Computed values

## otherwise H-passivated Si(001)-(2×1) surface, band of the antisymmetric Ge-H stretch of GeH3 bonded to Si (mixed with the antisymmetric Ge-H stretch of GeH3 bonded to Ge; 2 modes per cell) at the reacting site after the step Ge2H6(g) → GeH3* + GeH3* (at neighbouring atoms of two dimers in one row (bare Si and bare Ge)), supercell cross-section 2.4 nm²
rev-vdW-DF2 results
remark: not checked against measurements; the product may have lower forms
IIR per cell (E ⊥ surface): 0.2 km/mol

## amorphous SiO2 surface with 4.1 OH groups per nm², band of the bend of OH bonded to Si (mixed with the antisymmetric N-C stretch of CH3 bonded to N; the highest in wavenumber of 3 such; one mode per cell) at the reacting site after the step O-H* + SiMe2(NMe2)2 → O-SiMe(NMe2)2* + CH4, supercell cross-section 1.5 nm²
r2SCAN+rVV10 results
remark: not checked against measurements; one small patch, and a learned potential made the glass; the product may have lower forms
IIR per cell (E ⊥ surface): 17 km/mol